the reaction ZnCl2* → ZnCl* + Cl* on Ru(0001) precovered with 15.7 Zn per nm², 1.02 nm² cell
functional: RPBE//rev-vdW-DF2
intrinsic activation energy of the surface step, from the adsorbed reactant: 0.05 eV
E_TS − E(separately adsorbed products): 0.13 eV
saddle-point energy with respect to the gaseous reactant: -0.08 eV

reaction Hf(CH3O)(MeCp)2(CH2)* → Hf(CH3O)(MeCp)2* + CH2* on Si-terminated HfSi(210) (axes b < c < a)
functional: rev-vdW-DF2
remark: this method missed its lab check
intrinsic activation energy of the surface step, from the adsorbed reactant: 1.13 eV

the reaction CH3CH2I* → C2H5* + I* on Ir(111) precovered with 3.1 acac per nm², 1.61 nm² cell, acac: acetylacetonate
functional: rev-vdW-DF2
remark: this method missed its lab check on clean surfaces' barriers; the layer has a lower arrangement that the search missed; the layer rearranges into a higher form than its reference, and a lower one may exist; the search may have missed a lower arrangement of the layer; further bonds break past the saddle
intrinsic activation energy of the surface step, from the adsorbed reactant: 0.85 eV
saddle-point energy with respect to the gaseous reactant: 0.47 eV

CH2CHCH_ads → CHCHCH_ads + H_ads on aluminum-terminated NiAl(100)
functional: r²SCAN+rVV10//rev-vdW-DF2
remark: the same calculation in rev-vdW-DF2 missed its lab check
intrinsic activation energy of the surface step, from the adsorbed reactant: 0.89 eV

SiHCl3* dissociation to SiHCl2* + Cl* on the (100) face of Ni-terminated δ-Ni2Si, axes chosen so that b < a < c, carrying 13.4 Si per nm², slab cell with a surface area of 1.05 nm²
functional: optB88-vdW//rev-vdW-DF2
remark: the same calculation in rev-vdW-DF2 missed its lab check on clean surfaces' barriers
intrinsic activation energy of the surface step, from the adsorbed reactant: 0.54 eV
saddle-point energy with respect to the gaseous reactant: -0.04 eV

Si2H6* → SiH3SiH2* + H* over Si-terminated tetragonal WSi2(112) in the presence of 9.6 CO per nm², slab cell with a surface area of 1.24 nm²
functional: optB88-vdW//rev-vdW-DF2
remark: the same calculation in rev-vdW-DF2 missed its lab check on clean surfaces' barriers; the surface itself rearranges; the layer rearranges into a lower form than its reference; an adsorbed state may be short-lived; the layer has a lower arrangement that the search missed; counts from the reactant's rearranged layer; the search may have missed a lower arrangement of the layer; may include a further rebuilding of the surface; the layer is metastable; the top lies below the separated reactants or products
intrinsic activation energy of the surface step, from the adsorbed reactant: 0.99 eV

elementary step CH3CH(CH)NCHCNC(CH3)CH3* → CH3C(CH3)NCCHN* + CH3CHCH* on CoSi2(110) with mixed Co/Si termination
functional: RPBE//rev-vdW-DF2
intrinsic activation energy of the surface step, from the adsorbed reactant: 0.71 eV

CH3OH* → CH2OH* + H* on Hf/N-terminated HfN(100)
functional: optB88-vdW//rev-vdW-DF2
remark: the same calculation in rev-vdW-DF2 missed its lab check
intrinsic activation energy of the surface step, from the adsorbed reactant: 1.49 eV
saddle-point energy with respect to the gaseous reactant: 0.52 eV

Mo(C6H6)* → Mo* + C6H6* on Mo(321) with 16.2 preadsorbed O atoms per nm², slab cell with a surface area of 1.11 nm²
functional: rev-vdW-DF2
remark: this method missed its lab check on clean surfaces' barriers; an adsorbed state may be short-lived; the surface itself rearranges; the layer rearranges into a higher form than its reference, and a lower one may exist; a lower path may have been missed; only an estimate, as no saddle converged; the top lies below the separated reactants or products
intrinsic activation energy of the surface step, from the adsorbed reactant: 1.80 eV

the reaction CH2CNH* → CH2CN* + H* on Al/Ru-terminated RuAl(110)
functional: RPBE//rev-vdW-DF2
intrinsic activation energy of the surface step, from the adsorbed reactant: 1.29 eV
saddle-point energy with respect to the gaseous reactant: -0.29 eV

SiH3CH3* → SiH2CH3* + H* step on CsCl-type RuSi(110) with Ru/Si termination and a PF3 precoverage of 3.1 nm⁻², slab cell with a surface area of 0.97 nm²
functional: rev-vdW-DF2
remark: this method missed its lab check on clean surfaces' barriers; it may split as it lands
intrinsic activation energy of the surface step, from the adsorbed reactant: 0.28 eV

reaction SiC(CH3)(NCH3)2* → Me-amd* + Si* on Ni/Si-terminated NiSi(010) (axes b < a < c), Me-amd: N,N'-dimethylacetamidinate
functional: r²SCAN+rVV10//rev-vdW-DF2
remark: the same calculation in rev-vdW-DF2 missed its lab check; the surface itself rearranges; a pose that displaces a surface atom is lower
intrinsic activation energy of the surface step, from the adsorbed reactant: 0.41 eV

the reaction SiH3N(CH3)2* → SiH2N(CH3)2* + H* on Si-terminated Mo3Si(110) precovered with 5.9 I per nm², 1.35 nm² cell
functional: rev-vdW-DF2
remark: this method missed its lab check on clean surfaces' barriers; the layer rearranges into a higher form than its reference, and a lower one may exist; getting through the layer probably has a higher barrier
intrinsic activation energy of the surface step, from the adsorbed reactant: 0.94 eV
saddle-point energy with respect to the gaseous reactant: 0.56 eV

cleavage of AlI2* into AlI* and I* on the Al/Cu-terminated (101) surface of θ-phase CuAl2
functional: r²SCAN+rVV10//rev-vdW-DF2
remark: the same calculation in rev-vdW-DF2 missed its lab check
intrinsic activation energy of the surface step, from the adsorbed reactant: 0.19 eV

RhCl(CO)2* → Rh(CO)2* + Cl* on Rh(211) precovered with 7.5 O/nm², slab cell with a surface area of 1.07 nm²
functional: r²SCAN+rVV10//rev-vdW-DF2
remark: the same calculation in rev-vdW-DF2 missed its lab check on clean surfaces' barriers; the layer rearranges into a higher form than its reference, and a lower one may exist; the barrier may be too high, as the path starts above the reactants' lowest state; the slab's lower magnetic state isn't used
intrinsic activation energy of the surface step, from the adsorbed reactant: 0.27 eV

decomposition of surface-bound Al(C2H5)2 to surface-bound Al(C2H5) and C2H5 on aluminum-terminated Ni2Al3(10-11)
functional: RPBE//rev-vdW-DF2
remark: the saddle has no imaginary mode on a rigid slab
intrinsic activation energy of the surface step, from the adsorbed reactant: 0.00 eV

SiFN(CH3)2_ads → SiN(CH3)2_ads + F_ads on silicon-terminated Mo5Si3(110)
functional: RPBE//rev-vdW-DF2
intrinsic activation energy of the surface step, from the adsorbed reactant: 0.67 eV

reaction Pt(CH3)3(Cp)* → Pt(cyclo[CCHCHCHCH])(CH3)3* + H* on Si-terminated PtSi(011) (axes b < a < c) precovered with 3.8 CH3 per nm², slab cell with a surface area of 1.58 nm²
functional: rev-vdW-DF2
remark: this method missed its lab check on clean surfaces' barriers
intrinsic activation energy of the surface step, from the adsorbed reactant: 1.10 eV
saddle-point energy with respect to the gaseous reactant: -0.47 eV

SiF3CH3* → SiF2CH3* + F* on Si/Ti-terminated Ti5Si3(0001)
functional: r²SCAN+rVV10//rev-vdW-DF2
remark: the same calculation in rev-vdW-DF2 missed its lab check; run without spin, with rev-vdW-DF2's change with spin added; the program warned about an electronic state
intrinsic activation energy of the surface step, from the adsorbed reactant: 0.07 eV
saddle-point energy with respect to the gaseous reactant: -1.45 eV

surface reaction SiH3CH3* → SiH2CH3* + H* on the silicon-terminated (111) face of C54-phase TiSi2 at an initial CH3 coverage of 10.3 per nm², slab cell with a surface area of 1.36 nm²
functional: optB88-vdW//rev-vdW-DF2
remark: the same calculation in rev-vdW-DF2 missed its lab check on clean surfaces' barriers; the surface itself rearranges; the layer rearranges into a lower form than its reference; the layer has a lower arrangement that the search missed; the barrier may be too high, as the path starts above the reactants' lowest state; counts from the reactant's rearranged layer; may include a further rebuilding of the surface
intrinsic activation energy of the surface step, from the adsorbed reactant: 2.44 eV

SiH4* dissociation into SiH3* and H* on Si-terminated TaSi2(10-12) with 17.7 preadsorbed Ta atoms per nm², slab cell with a surface area of 1.53 nm²
functional: rev-vdW-DF2
remark: this method missed its lab check on clean surfaces' barriers; an adsorbed state may be short-lived; it may split as it lands; the layer has a lower arrangement that the search missed
intrinsic activation energy of the surface step, from the adsorbed reactant: 0.08 eV

NbI5* → NbI4* + I* over Si-terminated NbSi2(10-12) in the presence of 3.3 N(CH3)2 per nm², slab cell with a surface area of 1.53 nm²
functional: r²SCAN+rVV10//rev-vdW-DF2
remark: the same calculation in rev-vdW-DF2 missed its lab check on clean surfaces' barriers; the barrier may be too high, as the path starts above the reactants' lowest state; the saddle has no imaginary mode on a rigid slab; the surface itself rearranges; the layer rearranges into a higher form than its reference, and a lower one may exist; the search may have missed a lower arrangement of the layer
intrinsic activation energy of the surface step, from the adsorbed reactant: 0.85 eV
saddle-point energy with respect to the gaseous reactant: -2.04 eV
coverage-induced shift of the transition-state energy from its clean-surface value, both relative to the gas phase: 1.53 eV

bond scission of adsorbed CH3N(C)CH2CNC that gives CH3N(C)CHCNC* and H* on cobalt (0001)
functional: rev-vdW-DF2
remark: this method missed its lab check
intrinsic activation energy of the surface step, from the adsorbed reactant: 0.78 eV

Al(CH3)2Cl(ad) → Al(CH3)2(ad) + Cl(ad) on Al/Ir-terminated IrAl(110) precovered with 15.6 × 10¹⁴ Ir atoms/cm², slab cell with a surface area of 1.02 nm²
functional: r²SCAN+rVV10//rev-vdW-DF2
remark: the same calculation in rev-vdW-DF2 missed its lab check on clean surfaces' barriers; a bond is so stretched that an adsorbate may be little more than its pieces; an adsorbed state may be short-lived; it may split as it lands; the barrier may be far too high, as the path may not begin at the reactant's lowest pose
intrinsic activation energy of the surface step, from the adsorbed reactant: 0.60 eV

TaF5* dissociation into TaF4* and F* on Al-terminated Al3Ta(110) with 2.9 preadsorbed I atoms per nm², slab cell with a surface area of 1.4 nm²
functional: RPBE//rev-vdW-DF2
remark: an adsorbed state may be short-lived
intrinsic activation energy of the surface step, from the adsorbed reactant: 0.04 eV

the reaction Mo(C6H6)2* → Mo(C6H6)* + C6H6* on Si-terminated tetragonal MoSi2(112) precovered with 15.7 Si per nm², 1.65 nm² cell
functional: r²SCAN+rVV10//rev-vdW-DF2
remark: the same calculation in rev-vdW-DF2 missed its lab check on clean surfaces' barriers; the search may have missed a lower arrangement of the layer; the layer is metastable; the path may rise further; only an estimate, as no saddle converged
intrinsic activation energy of the surface step, from the adsorbed reactant: 0.35 eV
saddle-point energy with respect to the gaseous reactant: -0.83 eV

the reaction SiH2Cl2* → SiHCl2* + H* on Co/Si-terminated CoSi(100) precovered with 3.4 CH2CHCH2 per nm², 1.17 nm² cell
functional: rev-vdW-DF2
remark: this method missed its lab check on clean surfaces' barriers; the layer rearranges into a higher form than its reference, and a lower one may exist; an adsorbed state may be short-lived; it may split as it lands
intrinsic activation energy of the surface step, from the adsorbed reactant: 0.21 eV

the reaction C2H5* → CH3CH* + H* on Al/Cu-terminated η2-CuAl(001) (axes b < c < a)
functional: r²SCAN+rVV10//rev-vdW-DF2
remark: the same calculation in rev-vdW-DF2 missed its lab check
intrinsic activation energy of the surface step, from the adsorbed reactant: 1.84 eV

ZnF* → Zn* + F* on Pt(111)
functional: optB88-vdW//rev-vdW-DF2
remark: the same calculation in rev-vdW-DF2 missed its lab check
intrinsic activation energy of the surface step, from the adsorbed reactant: 1.24 eV

transfer of one H atom from adsorbed Cp to the Cu(111) surface to leave adsorbed cyclo[CCHCHCHCH]
functional: RPBE//rev-vdW-DF2
intrinsic activation energy of the surface step, from the adsorbed reactant: 1.89 eV

reaction Si(CH3)3(OCH(CH2N(CH3)2)(CH3))* → dmap* + Si(CH3)3* on Ni(111), dmap: 1-dimethylamino-2-propoxide
functional: rev-vdW-DF2
remark: this method missed its lab check
intrinsic activation energy of the surface step, from the adsorbed reactant: 1.39 eV
saddle-point energy with respect to the gaseous reactant: -0.06 eV

reaction AlH3(N(CH3)3)* → AlH3* + N(CH3)3* on Al-terminated D023-ZrAl3(110)
functional: r²SCAN+rVV10//rev-vdW-DF2
remark: the same calculation in rev-vdW-DF2 missed its lab check
intrinsic activation energy of the surface step, from the adsorbed reactant: 0.83 eV
saddle-point energy with respect to the gaseous reactant: -1.09 eV